Calculated properties

Br⁻ production by DEA to gas-phase WBr4 with WBr3 as the neutral fragment by PBE0-D3(BJ)//ωB97X-D3(BJ) (remark: not checked against measurements) => 0 K thermochemical threshold energy 0.05 eV
Si, Mn_{i} defect, charge +2, spin 5/2, about Td symmetry, nucleus: Mn with 10 Si at 2.48 to 2.77 Å, part of the defect and with the most spin by PBEsol on HSE06 geometries (remark: transition-metal guests' couplings missed their lab check; the orbital term is left out, and may be large) => ⁵⁵Mn Fermi contact parameter -68.0 MHz, dipolar part T of the ⁵⁵Mn hyperfine interaction (A∥ = a_iso + 2T) 0.00 MHz